Calculations on Ga on Al's site next to Li on Al's site in wurtzite AlN (P63mc) (charge +1, spin 3/2, about Cs symmetry, nucleus: N with 3 Al at 1.87 Å and 1 Li at 2.01 Å, 3.28 Å from the atom with the most spin) with r²SCAN on HSE06 geometries (remark: in a test radical the isotropic part was over 25% off the all-electron value) yield an isotropic hyperfine parameter A_iso of ¹⁴N of 7.58 MHz and an axial part b of the ¹⁴N hyperfine interaction (A∥ = a_iso + 2b) of 4.03 MHz.